Computed values

1. silicon carbide (SiC) [No. 216], strained along the (111) plane normal, no lateral cell relaxation: r²SCAN P-wave modulus M at small strain 578 GPa